| compound | case | functional | remark | quadrupole coupling C_Q of ¹¹⁵In [MHz] | field-gradient asymmetry η |
|---|---|---|---|---|---|
| amorphous In-Ga-Zn oxide (In:Ga:Zn = 2:1:1) | In atom (neighbours O at 2.07, 2.14, 2.16 and 2.20 Å; H at 1.80 Å; nearest metal Ga at 3.03 Å; 1.8 Å from the defect) at an O vacancy holding two H (charge 0; as two H on metals; the missing O was bonded to 3 In; nearest metals In at 1.9 Å, In at 2.1 Å, In at 2.3 Å, In at 3.1 Å and Ga at 3.4 Å) | LAK on r2SCAN geometries | such values missed their lab check, which had only other elements; a learned potential made the glass | -246 | 0.66 |